| Crystal | Symmetry | System | Theory | Remark | Result |
|---|---|---|---|---|---|
| strontium scandate | No. 227 | - | hybrid DFT (HSE06) | - | κ_ph at room temperature along the most thermally conductive direction, from the BTE at the HSE06 level 8.10 W m⁻¹ K⁻¹ |
| Ni1 O4 Te1 | No. 14 | temperature: 300, mass of: Te, mass: 183.8 | Boltzmann equation in r²SCAN, with Te's mass set to 183.8 | without scattering by spins | r2SCAN lattice thermal conductivity κ_lat in the b direction at room temperature from the Boltzmann transport equation with one element's mass altered 16.91 W m⁻¹ K⁻¹; phonon thermal conductivity in the c direction at room temperature from the BTE with r2SCAN force constants and one element assigned a different mass 24.88 W m⁻¹ K⁻¹ |
| lithium chromate(V) | No. 31 | start: r²SCAN+U | DFT (r²SCAN+U) | - | starting DFT+U (r2SCAN+U) gap for G0W0 0.70 eV |
| ScInO3 (scandium indium oxide) | No. 185 | (11-20) face | DFT (r2SCAN) | - | valence band maximum below the vacuum level 6.16 eV |